First-principles data

[LAK on r²SCAN geometries] amorphous InGaZnO4 of low density (5.24 g/cm³), Ga atom (bonded to 4 O; 3.85 Å from the defect) at an O vacancy (charge 0; the missing O was bonded to 2 Ga and 1 Zn; nearest metals Ga at 1.6 Å, Ga at 1.7 Å, Zn at 2.6 Å, Ga at 3.3 Å and Zn at 3.5 Å) (remark: such values missed their lab check; a learned potential made the glass): ⁷¹Ga quadrupolar coupling constant C_Q = 13.9 MHz